Calculated properties

With HSE, we obtain for hexagonal antiperovskite Ba3BiN a theoretical band gap of 1.41 eV.

Calculations on GaSiS [R-3m] with r²SCAN+D4 yield a bulk modulus of 42 GPa.

Calculations on olivine-type Mg2SnSe4 with r²SCAN+rVV10 yield a shear modulus of 24 GPa and a Young's modulus of 61 GPa.

Calculations on Zn3Mn5O8 [P1] with r²SCAN+U (remark: with a line 91% as strong at 391 cm⁻¹) yield a frequency of the strongest infrared line of 372 cm⁻¹.

Calculations on Zr2Ni2InBi [I-42d] (temperature: 300) with r²SCAN+rVV10 yield a lattice thermal conductivity along c at 300 K by the Boltzmann equation in r2SCAN of 9.02 W/(m K).

Calculations on Cr3Si-type Nb3Si with r²SCAN yield a net magnetic moment of 0.00 μB per atom.

With r²SCANh, we obtain for CdZn3Si4As8 [P-4] a net magnetic moment of 0.00 μB per atom.

With r²SCAN, we obtain for Fe2Co3Al [Cmmm] a largest atomic moment of 3.02 μB, a magnetisation of 1.70 T, a size of the spin polarisation at Fermi level of 97 % and a lead of parallel spins over the best other order of 178 meV per magnetic atom.